r2SCAN+rVV10 gives a R32 Ni3Se2 (10-11)/Pnma Sb2S3 (100) stack (remark: this method failed a lab check: work of separation) a work of interfacial separation of 0.37 J/m².